Simulation summary

Na2O in Pnma | PBEsol | elastic Debye temperature: 394.3 K
tetragonal MnAu₉Cu₂ in P4/mmm, at 5 GPa | PBEsol+DMFT | largest lasting moment of a d shell in the paramagnet: 3.972 μB | largest instantaneous moment of a d shell: 4.046 μB
SrY2S3 in P-3m1, P3m1 order with 33% unlike pairs | r²SCAN+rVV10 (remark: doubtful: it includes the strain energy of another functional's geometry) | energy relative to the P-3m1 order with 33% unlike pairs: 4.511 meV/atom
trigonal Cd₃SSe₂ in P3m1, +2.4% [0001] uniaxial strain | PBE0@PBE | calculated band gap: 2.1 eV
hexagonal TiClI₃ in P6₃mc | TPSS | calculated band gap: 2.0 eV
CsKUBr6 in F-43m | PBEsol | largest spin moment on one atom: 2.083 μB
trigonal Ta₂MoCo₈Ni in P3m1 | EAM (force field) | volume: 13 Å³/atom
orthorhombic Rh₅Ni in Cmmm, at the lattice parameters of Rh₅Pt | AM05 | calculated band gap: 0.0 eV
tetragonal AuCu₃ in I4/mmm, +1.5% [001] uniaxial strain | r2SCAN | density of states within about 0.2 eV of the Fermi level: 0.271 states/eV per atom | mean Fermi velocity: 10.92 10⁵ m/s | energy relative to the unstrained cell: 0.798 meV/atom | uniaxial stress, positive in tension: 1.292 GPa
33R-silicon carbide in R3m, at 12 GPa | EV93 | calculated smallest direct gap: 3.268 eV; vs lab value: SiC (3C, F-43m) at ambient pressure: smallest direct gap = 6.0 eV (298 K)
monoclinic Cs₂NiTe₂ in C2/m | vdW-DF | hole mass (harmonic mean over directions): 1.864 m_e
trigonal MgCdHg₂Se₄ in P3m1, (0001) plane strained biaxially by -2% | r²SCANh | calculated smallest direct gap: 0.566 eV
rhombohedral FeMn₃Ni₃ in R3m, -1.6% [0001] uniaxial strain | v2-sregTM | calculated band gap: 0.0 eV
trigonal BaSrMgH₆ in P3m1 | PBEsol | shear modulus (Hill average): 36.28 GPa | Young's modulus (Hill average): 85.81 GPa | elastic constant C11: 95.64 GPa | elastic constant C12: 16.07 GPa | elastic constant C13: 23.72 GPa
LuB2C2 in P4/mbm | r2SCAN | energy of formation: -0.5 eV/atom
tetragonal SrLa₃Mg₄ in I4/mmm | PET-OMat-S (machine-learned potential) | energy relative to the P4/mmm order: -3.167 meV/atom